First-principles data

At the r2SCAN meta-GGA level, a Cu-on-Mg substitution in MgZrN₂ in #62 (substituted fraction x = 1/8) shows a length of lattice vector a of 6.435 angstrom, a b-axis length of 4.445 angstrom, a c-axis length of 7.397 angstrom, an average of the 5 shortest interatomic distances from the doping site of 2.200 angstrom and a volumetric strain based on volume per atom of -0.419 %.
At the DFT (PBEsol) level, the (1 1 1) facet of NbW in #227 (t_film = 14.8 Å) shows a specific surface energy of 3.2 J/m^2.
At the r2SCAN meta-GGA level, TiRu₄Ge₃ in #47 shows a V/N of 14 Å^3/atom.
According to HSE06 hybrid DFT, the (1 1 0) facet of MnAuAg in #107 (t_film = 9.4 Å) has a density of states N(E) averaged over approximately EF ± 0.2 eV of 0.345 states/eV per atom, a near-EF spin polarization of -15.94 % and a largest atomic spin magnetic moment of 4.607 Bohr magnetons.
According to HSE06 hybrid DFT, Zn substituting for Ga in GaAl4As2Sb3 in I-4m2 (1 in 5) has a computed largest gap near EF of 1.713 eV and a computed energy gap between occupied and unoccupied states of 0.000 eV.
At the r2SCAN meta-GGA level, the (11-20) surface of Ti2GaN in R3m (7.4 Å film) shows a computed VBM–CBM gap of 0.0 eV.
According to r2SCAN meta-GGA, the (100) surface of BaAgVTe3 in P21/m (7.8 Å film) has an average distance from each atom to its closest neighbor of 2.829 angstrom, a vertical distance between the film's topmost and bottommost nuclei of 6.502 angstrom and a smallest interatomic separation of 2.706 angstrom.
According to r2SCAN meta-GGA, a film, in (001) orientation, of Sr₃AgIn (~11 Å thick ({110} of the parent tetragonal lattice), outermost In replaced by Sn) (remark: doubtful) has a density of states N(E) averaged over approximately EF ± 0.2 eV of 0.651 states/eV per atom.
According to r2SCAN+SOC, the (112̄0) facet of GeSi₃C in #166 (t_film = 5.4 Å) has an electron work function of 4.7 eV.
According to DFT (PBEsol), Pt3B2 in R-3c (remark: without LO-TO splitting) has a highest optical phonon frequency at Γ of 576 cm^-1.
According to HSE06 hybrid DFT, the (1 1 0) facet of gallium orthoniobate in #30 (t_film = 8.5 Å) has an average distance from each atom to its closest neighbor of 1.844 angstrom, a vertical distance between the film's topmost and bottommost nuclei of 9.314 angstrom and a smallest interatomic separation of 1.688 angstrom.
At the optB86b-vdW+SOC level, the (1 1 0) facet of Co₄PtAl₅ in #123 (t_film = 4.0 Å) shows an electron work function of 4.8 eV.
According to r2SCAN meta-GGA, Al substituting for Hg (site 5 of 5) in CdHg5STe5 in Cm (1 in 15) has a computed energy gap between occupied and unoccupied states of 0.000 eV.
According to HSE06 hybrid DFT, the (1 0 1) facet of BaAl₂Te₄ in #125 (t_film = 10.5 Å) has a specific surface energy of 0.4 J/m^2.
According to r2SCAN meta-GGA, the (0 1 0) facet of barium silicide in #12 (t_film = 8.3 Å) has a specific surface energy of 0.6 J/m^2.
At the PET-OMat-S (machine-learned potential) level, MgScZr in #129 shows a V/N of 23 Å^3/atom.
According to DFT (PBEsol), ZnCd5Se3TeS2 in Pm has a crystal density of 5.444 g/cc, an average distance from each atom to its closest neighbor of 2.534 angstrom, a length of lattice vector a of 7.337 angstrom, a b-axis length of 4.239 angstrom, a c-axis length of 10.36 angstrom and an angle β between the conventional lattice vectors a and c of 90.02 degrees.
According to BEEF-vdW, a Hf-on-Zr substitution in ZrAuZn₄ in #191 (substituted fraction x = 1/6) has a density of states N(E) averaged over approximately EF ± 0.4 eV of 0.405 states/eV per atom.
At the TM level, a vanadium-on-Ti substitution in Ti₂Pt₉In in #123 (substituted fraction x = 1/4) (remark: doubtful) shows a total spin moment per cell of 0.839 Bohr magnetons.
At the HSE06 hybrid DFT level, a (100) film of Ca2Cu2Ga (about 8 Å thick, with Ba for the outermost Ca) shows a computed VBM–CBM gap of 0.0 eV.
At the vdW-DF2 level, the (1 1 0) facet of TaRh₂Ga in #123 (t_film = 8.1 Å) shows a density of states N(E) averaged over approximately EF ± 0.2 eV of 0.778 states/eV per atom.
At the HSE06 hybrid DFT level, Cd substituting for Tl (site 1 of 2) in ScTl2SbTe4 in P2/m (1 in 8) shows a computed largest gap near EF of 0.297 eV and a computed energy gap between occupied and unoccupied states of 0.000 eV.
According to WC, the (110) surface of Cs2NaScH6 in Fm-3m (9.4 Å film) has a specific surface energy of 0.3 J/m^2.
At the DFT-LDA level, MgLa₂Zn₄In₃ in #21 shows a density of states N(E) averaged over approximately EF ± 0.4 eV of 0.414 states/eV per atom.